First-principles data

## TiV2Mn (Immm, orthorhombic), neutral antisite Ti on the vanadium sublattice, 36-atom cell
r²SCAN results
maximum displacement of a host atom from its unrelaxed position: 0.054 Å

## SrCuTaS4 (P2_1/m, monoclinic), neutral S vacancy (site 2 of 3), 28-atom cell
PBEsol results
maximum displacement of a host atom from its unrelaxed position: 0.357 Å

## NbMo2ReS8 (Imm2, orthorhombic), neutral Nb interstitial, 24-atom cell
r2SCAN+D3(BJ) results
remark: doubtful: the cells may differ in a second way, such as a distortion that only some of them made, so their differences needn't come from the stated change
maximum displacement of a host atom from its unrelaxed position: 3.129 Å

## Ta3Nb2Au (P4/mmm, tetragonal), neutral interstitial He, 24-atom cell
r²SCAN results
maximum displacement of a host atom from its unrelaxed position: 0.320 Å

## Si5C (P2/m, monoclinic), neutral C vacancy, 48-atom cell
r²SCAN results
maximum displacement of a host atom from its unrelaxed position: 0.576 Å

## Ca5Zn2Al (Fmmm, orthorhombic), neutral antisite Al on the Zn sublattice, 32-atom cell
r²SCAN results
maximum displacement of a host atom from its unrelaxed position: 0.043 Å

## Nb10Si6C (P-31m), neutral Nb interstitial, 34-atom cell
r²SCAN results
maximum displacement of a host atom from its unrelaxed position: 0.281 Å

## La2RhGe (Amm2, orthorhombic), neutral interstitial B, 24-atom cell
r²SCAN results
maximum displacement of a host atom from its unrelaxed position: 0.487 Å

## LaCo2Zn5 (Immm, orthorhombic), neutral Zn interstitial, 32-atom cell
r²SCAN results
maximum displacement of a host atom from its unrelaxed position: 2.458 Å

## Ti2AlSn (P4/mmm, tetragonal), neutral Al interstitial, 32-atom cell
r²SCAN results
maximum displacement of a host atom from its unrelaxed position: 1.222 Å

## Ba2GeBi5 (I4mm, tetragonal), neutral Ge vacancy, 32-atom cell
r²SCAN results
remark: doubtful: the cells may differ in a second way, such as a distortion that only some of them made, so their differences needn't come from the stated change
maximum displacement of a host atom from its unrelaxed position: 0.624 Å

## Cs2Pt3Te4 (Fmmm, orthorhombic), neutral interstitial O, 36-atom cell
r²SCAN results
maximum displacement of a host atom from its unrelaxed position: 0.417 Å

## Sr3RuO6 (R-3, rhombohedral), neutral O vacancy (site 2 of 2), 40-atom cell
r²SCAN results
maximum displacement of a host atom from its unrelaxed position: 0.208 Å

## Sb3Se2 (R-3m), neutral Sb interstitial, 35-atom cell
r2SCAN+D3(BJ) results
maximum displacement of a host atom from its unrelaxed position: 0.645 Å

## Pt5Zn6 (Immm, orthorhombic), neutral interstitial O, 33-atom cell
r²SCAN results
maximum displacement of a host atom from its unrelaxed position: 0.297 Å

## PbTiO3 (P2_1/m, monoclinic), neutral O vacancy (2-fold site), 30-atom cell
HSE06 results
maximum displacement of a host atom from its unrelaxed position: 0.327 Å

## SrLaAgS2Te (Cmcm, orthorhombic), neutral antisite Te on the S sublattice, 36-atom cell
HSE06 results
maximum displacement of a host atom from its unrelaxed position: 0.227 Å

## La8GeSe4S3 (R-3m, rhombohedral), neutral Ge interstitial, 32-atom cell
r²SCAN results
maximum displacement of a host atom from its unrelaxed position: 2.384 Å

## KIBr6 (P-1, triclinic), neutral Br vacancy (next to 1 I), 24-atom cell
r²SCAN results
maximum displacement of a host atom from its unrelaxed position: 0.383 Å

## MgPd2Ga (P4/mmm), neutral H interstitial, 32-atom cell
r²SCAN results
maximum displacement of a host atom from its unrelaxed position: 0.179 Å

## Rb2MgCdF6 (Fm-3m, cubic), neutral F interstitial, 30-atom cell
r²SCAN results
maximum displacement of a host atom from its unrelaxed position: 0.807 Å

## TiHf5C5N (P2/m, monoclinic), neutral interstitial H, 24-atom cell
r²SCAN results
maximum displacement of a host atom from its unrelaxed position: 0.145 Å

## La2Pd5Ge2 (P4/mmm, tetragonal), neutral Pd vacancy (12-fold site), 36-atom cell
r²SCAN results
maximum displacement of a host atom from its unrelaxed position: 0.291 Å

## PbCd5S2Se4 (Cm, monoclinic), neutral Pb interstitial, 36-atom cell
HSE06 results
maximum displacement of a host atom from its unrelaxed position: 2.224 Å

## In3Ga5N8 (Pm), neutral N interstitial, 32-atom cell
HSE06 results
maximum displacement of a host atom from its unrelaxed position: 0.735 Å

## Zr2PdAu3 (P4mm, tetragonal), neutral interstitial B, 24-atom cell
r²SCAN results
maximum displacement of a host atom from its unrelaxed position: 0.296 Å

## CaAu10Ag2 (P-1), neutral Ag interstitial, 26-atom cell
r²SCAN results
maximum displacement of a host atom from its unrelaxed position: 2.163 Å

## MgLa2Rh4Si3 (P-4m2, tetragonal), neutral La interstitial, 30-atom cell
r²SCAN results
maximum displacement of a host atom from its unrelaxed position: 2.468 Å

## In3N2P (P1, triclinic), neutral N interstitial, 24-atom cell
r²SCAN results
maximum displacement of a host atom from its unrelaxed position: 0.638 Å

## YNi3Zn2 (Cmmm, orthorhombic), neutral Y interstitial, 36-atom cell
r²SCAN results
maximum displacement of a host atom from its unrelaxed position: 0.899 Å

## Ca2HfPt7P3 (I-4m2, tetragonal), neutral antisite Ca on the Pt sublattice (site 3 of 4), 26-atom cell
r²SCAN results
maximum displacement of a host atom from its unrelaxed position: 0.209 Å

## MnFeCoNi (I-4m2, tetragonal), neutral interstitial C, 32-atom cell
PBEsol results
maximum displacement of a host atom from its unrelaxed position: 0.150 Å